compound  space group  case  theory  remark  bulk elastic modulus [GPa]
Sr2CdAsSb  Cmc21  -  PET-OMat-S (machine-learned potential)  -  35
CsRbAgBi  P21/m  -  PBEsol  -  15
CrVNbN3  I4mm  -  SevenNet-0 (machine-learned potential)  doubtful: it relaxed to a cell whose proportions differ from the given one's by over 8%  272
MnIrCoGe  F-43m  -  HSE06  -  181
MgAu2SiS2Se2  C2  -  r2SCAN  -  26
CaBeAsH  P3m1  fixed CaBePH cell  SevenNet-0 (machine-learned potential)  -  78
HfNi2Zn  P4/mmm  -  HSE06  -  146
LuBiO3  R3c  -  MACE-MPA-0 (machine-learned potential)  -  83